## Cs₂Al₂P₂S (C2/m, no. 12), -1% (001) biaxial strain
PBEsol+D3(BJ) results
average volume per atom: 25.5 Å³/atom

## Cu₂Ga₂Te₃S (C2, no. 5)
MN15 results
calculated energy band gap: 2.90 eV

## calcium tungstate (CaWO₄) (I4₁/a, no. 88), -3% [001] uniaxial strain
HSE06 results
calculated direct band gap: 5.819 eV
elastic strain energy: 4.176 meV/atom
σ (uniaxial, tension positive): -3.466 GPa

## Rh3Cu6InSn2 (C2/m), +1.5% shear strain between [010] and [100]
PET-OMat-S (machine-learned potential) results
remark: without LO-TO splitting
highest phonon wavenumber at q = 0 (without LO–TO splitting): 231 1/cm